Simulation summary

With PBEsol on r2SCAN geometries, we obtain for an extra Ni atom in amorphous In2O3 (charge +3, mean over cells) (remark: not checked against measurements; a learned potential made the glass; a lower path may be missing) a migration energy barrier to a distance of 10 Å, referenced to the lowest site of 2.41 eV.
Calculations on an added Sn atom in a-Si:H (H content 10 at.%) (charge q = 0, average of all cells) with r2SCAN meta-GGA (remark: not checked against measurements; a learned potential made the glass; a saddle is unconfirmed; a lower path may be missing; the glass settles at the lowest site, which raises the barrier) yield a migration energy barrier to a distance of 10 Å, referenced to the lowest site of 2.77 eV.
With r2SCAN meta-GGA, we obtain for an extra Mo atom in amorphous Y2O3 (charge 0, mean over cells) (remark: not checked against measurements; a learned potential made the glass; charge or spin leaves the guest in some cells; a saddle is unconfirmed; may be too low, as a lower state was found; a lower path may be missing) a migration energy barrier to a distance of 10 Å, referenced to the lowest site of 4.35 eV.
Calculations on molybdenum interstitial in amorphous La2O3 (charge q = +1, average of all cells) with r2SCAN+rVV10 on r2SCAN geometries (remark: not checked against measurements; a learned potential made the glass; a saddle is unconfirmed; a lower path may be missing) yield a migration energy barrier to a distance of 10 Å, referenced to the lowest site of 3.00 eV.
With HSE06 on r2SCAN geometries, we obtain for iridium interstitial in amorphous Y2O3 (charge q = 0, average of all cells) (remark: not checked against measurements; a learned potential made the glass) a migration energy barrier to a distance of 10 Å, referenced to the lowest site of 3.12 eV.
Calculations on an interstitial Ni in phosphosilicate glass, one P to every eight Si (charge q = 0, average of all cells) with r2SCAN meta-GGA (remark: not checked against measurements; the glass is a bond-switching model; an electronic state is unsure) yield a migration energy barrier to a distance of 10 Å, referenced to the lowest site of 2.06 eV.
With r2SCAN+rVV10 on r2SCAN geometries, we obtain for iridium interstitial in amorphous La2Si2O7 (charge q = +1, average of all cells) (remark: not checked against measurements; a learned potential made the glass; a lower path may be missing) a migration energy barrier to a distance of 10 Å, referenced to the lowest site of 2.84 eV.
Calculations on an extra Au atom in amorphous Al2O3 (charge +1, mean over cells) with PBEsol on r2SCAN geometries (remark: not checked against measurements; a learned potential made the glass; a lower path may be missing) yield a migration energy barrier to a distance of 10 Å, referenced to the lowest site of 3.14 eV.